Compound & Space group & Case & Theory & Remark & Substitutional energy [eV] \\
\hline
tetragonal Ba$_2$O$_6$RuZr & P4/mmm & substitutional Ca on the Ba site, 1 out of 8 & r2SCAN+rVV10 & doubtful: it includes the strain energy of another functional's geometry & 0.83 \\
Cd3HgS4 & Amm2 & Ag substituting for Hg, 1 in 4 & r2SCAN meta-GGA & doubtful & 0.99 \\
rhombohedral As$_3$Ga$_2$In$_2$Sb & R3m & substitutional Sn on the In site (next to 4 As), 1 out of 8 & DFT (PBEsol) & doubtful & 0.58 \\
cubic F$_2$Sr & - & substitutional In on the Sr site, 1 out of 8 & DFT (PBEsol) & - & 6.22 \\
trigonal GaN$_3$ScY & P3m1 & substitutional O on the N site (next to 3 Ga and 3 Y), (0001)-oriented, in-plane biaxial strain of -3%, 1 of 12 sites doped & DFT (PBEsol) & doubtful: it includes the strain energy of another functional's geometry & -2.91 \\
monoclinic AlGaO$_3$ & Cm & substitutional Cl on the O site (next to 1 Al and 2 Ga), 1 out of 18 & DFT (PBEsol) & doubtful: it includes the strain energy of another functional's geometry & 5.27 \\
rhombohedral In$_2$PSb & R3m & substitutional Se on the Sb site, 1 out of 7 & r2SCAN+SOC & doubtful: it includes the strain energy of another functional's geometry & -0.53 \\
orthorhombic CrMgO$_4$V & Imma & substitutional Pb on the vanadium site, 1 out of 4 & DFT (PBEsol) & - & 5.01 \\
monoclinic S$_3$Se$_5$Sn$_4$ & Pm & substitutional P on the S site (site 1 of 3), 1 out of 6 & SevenNet-l3i5+D3(BJ) (machine-learned potential) & - & 1.52 \\
2H-SnS2 & P-3m1 & Hf substituting for Sn, 1 in 9 & SevenNet-0+D3(BJ) (machine-learned potential) & - & -3.50 \\
altaite (PbTe) & - & substitutional Bi on the Pb site, 1 out of 16 & r2SCAN meta-GGA & doubtful: it includes the strain energy of another functional's geometry & 1.16 \\
GeSiO4 & I-4 & In substituting for Si, 1 in 5 & rSCAN & doubtful: it includes the strain energy of another functional's geometry & 7.43 \\